DFT results

With r²SCAN+U, at 300 K with vibrations, we obtain for CuB4O7 in Cmcm a volume at 300 K with vibrations by r2SCAN+U of 7.54 Å³ per atom.
Calculations on ZnNi9O10 in #2 with r²SCAN+U, at 300 K with vibrations yield a volume at 300 K with vibrations by r2SCAN+U of 9.33 Å³ per atom.
With r²SCAN+U, at 300 K with vibrations, we obtain for Mg2NiO3 in #12 a volume at 300 K with vibrations by r2SCAN+U of 9.37 Å³ per atom.
With r²SCAN+U, at 300 K with vibrations, we obtain for MgV4O10 in #2 a volume at 300 K with vibrations by r2SCAN+U of 12.28 Å³ per atom.
Calculations on YMoO3 in #62 with r²SCAN+U, at 300 K with vibrations yield a volume at 300 K with vibrations by r2SCAN+U of 12.50 Å³ per atom.
Calculations on Ti2VO4 in #65 with r²SCAN+U, at 300 K with vibrations yield a volume at 300 K with vibrations by r2SCAN+U of 10.81 Å³ per atom.